Calculated properties

## CrCuO4 in I-4, No. 82, element: Li
derived from the filling of voids (a learned potential's choice of filling) results
Li insertion capacity: 144 mAh/g

## wolframite-type MoMnO4
derived from the filling of voids (a learned potential's choice of filling) results
Li insertion capacity: 121 mAh/g